Relaxed structures from a DFT study of one impact of a neutral 25 eV Ar atom on initially bare monoclinic HfO2(-111), after adding 5.3 HF per nm²; incident along the normal, on a line that passes 1.68 Å from H 0.8 Å below the top and 1.51 Å from O 1.7 Å below the top

They can include metastable forms, forms that only their symmetry keeps from distorting, and reference structures, such as a clean host or a free molecule. Many lattices were held, and may come from another functional. Learned potentials proposed many of the starting structures, and made any amorphous part.

A slab (7 F, 7 H, 48 Hf and 96 O atoms), relaxed in r2SCAN with the first 27 atoms held:
158
Lattice="11.8704 0 0 -4.9449 11.0328 0 0 0 27.6" pbc="T T F"
O 7.925 3.174 2
O 2.319 6.852 2
O -3.286 10.529 2
O 10.59 0.415 2.448
O 4.985 4.093 2.448
O -0.62 7.771 2.448
O 4.385 0.5 2.553
O -1.22 4.177 2.553
O 5.045 7.855 2.553
O 8.164 0.628 2.949
Hf 9.442 2.306 2.904
O 2.559 4.306 2.949
Hf 3.837 5.984 2.904
O -3.046 7.983 2.949
Hf -1.768 9.662 2.904
O 1.771 1.988 3.135
O 8.036 5.665 3.135
O 2.431 9.343 3.135
Hf 3.791 2.556 3.16
Hf -1.815 6.234 3.16
Hf 4.451 9.911 3.16
Hf 6.25 0.095 3.445
Hf 0.579 0.316 3.425
Hf 0.645 3.773 3.445
Hf 6.844 3.994 3.425
Hf 6.91 7.45 3.445
Hf 1.239 7.671 3.425
O 5.833 2.096 3.953
O 0.229 5.773 3.955
O 6.494 9.452 3.951
O -0.575 2.21 4.16
O 5.691 5.889 4.159
O 0.084 9.567 4.16
O 8.531 3.077 4.495
O 2.925 6.757 4.496
O -2.683 10.428 4.493
O 3.726 2.892 5.128
O -1.877 6.562 5.131
O 4.386 10.245 5.126
O 6.641 0.161 5.509
O 1.036 3.838 5.51
O 7.304 7.515 5.508
O 0.242 0.271 5.733
O 6.507 3.953 5.726
O 0.901 7.629 5.73
Hf 5.488 2.026 6.056
Hf -0.109 5.699 6.061
Hf 6.148 9.376 6.05
O 4.227 0.418 6.264
Hf -0.273 2.248 6.29
O -1.38 4.098 6.268
Hf 5.995 5.927 6.292
O 4.886 7.774 6.263
Hf 0.391 9.602 6.295
O 9.657 1.671 6.548
Hf 8.535 3.498 6.49
O 4.053 5.35 6.544
Hf 2.93 7.173 6.497
O -1.553 9.02 6.542
Hf -2.667 10.844 6.481
Hf 8.385 0.104 6.757
Hf 2.785 3.789 6.763
Hf -2.815 7.447 6.758
O 1.807 1.816 7.062
O 8.059 5.498 7.077
O 2.454 9.177 7.078
O 7.236 1.936 7.275
O 1.635 5.611 7.28
O -3.968 9.278 7.272
O 4.487 2.877 7.621
O -1.109 6.549 7.635
O 5.14 10.218 7.611
O -0.232 2.654 8.322
O 6.018 6.336 8.328
O 0.409 9.998 8.331
O 8.874 3.564 8.689
O 3.264 7.242 8.699
O -2.32 10.904 8.681
O 8.07 0.038 8.885
O 2.46 3.707 8.893
O -3.136 7.38 8.886
Hf 1.478 1.719 9.177
Hf 7.706 5.426 9.225
Hf 2.112 9.1 9.222
O 0.199 0.149 9.362
O 6.455 3.837 9.426
Hf 7.579 2.036 9.5
Hf 1.98 5.713 9.53
O 0.856 7.507 9.454
Hf -3.622 9.372 9.456
Hf 4.503 3.228 9.64
Hf 5.17 10.583 9.618
O 5.635 1.43 9.692
O 0.034 5.081 9.694
Hf -1.087 6.88 9.655
O 6.308 8.788 9.698
Hf -1.241 3.513 9.884
Hf 5.038 7.205 9.91
Hf -0.563 10.877 9.914
O 9.651 1.549 10.237
O 4.037 5.233 10.241
O -1.559 8.867 10.262
O 3.215 1.68 10.427
O -2.389 5.355 10.433
O 3.889 9.047 10.422
O 0.488 2.554 10.786
O 6.755 6.313 10.807
O 1.155 9.996 10.798
O 7.656 2.458 11.491
O 1.978 6.041 11.534
O -3.562 9.839 11.453
O 4.844 3.3 11.801
O 5.528 10.657 11.774
O -0.725 6.904 11.895
O -1.519 3.454 12.03
O 4.684 7.126 12.043
O -0.957 10.787 12.029
Hf 9.352 1.457 12.344
Hf 3.729 5.123 12.35
Hf -1.843 8.79 12.353
O 2.456 3.538 12.629
O -3.138 7.248 12.598
O 3.154 10.94 12.614
Hf 3.637 1.731 12.668
Hf 0.53 2.849 12.722
Hf -2.058 5.404 12.661
Hf 4.278 9.108 12.657
Hf 6.717 6.659 12.829
Hf 1.144 10.371 12.804
O 7.9 4.831 12.869
O 2.336 8.512 12.864
O 1.678 1.127 13
Hf 6.565 3.277 13.05
Hf -4.623 10.563 12.957
O 5.68 1.311 13.167
Hf 1.025 7.033 13.156
O 6.333 8.711 13.279
O 5.482 5.078 13.432
O -0.122 8.826 13.424
O 11.118 1.358 13.462
O 0.068 4.85 13.514
F 2.787 6.009 13.95
F 8.338 2.339 13.955
F -2.991 9.632 13.976
H 0.034 5.018 14.482
F 3.694 2.221 14.611
F -2.104 5.68 14.635
F 4.211 9.517 14.616
O 7.373 6.732 15
H 2.69 9.993 15.041
O 1.716 10.23 15.022
H 8.275 6.311 15.07
F 0.641 6.895 15.074
H 5.157 2.766 15.248
O 6.12 3.04 15.231
H 7.495 7.666 15.248
H 1.257 9.468 15.427
H 6.609 2.257 15.548
